PBEsol gives TiHfZn2O6 in C2/m (remark: doubtful) a hole effective mass (harmonic mean over directions) of 0.817 m0.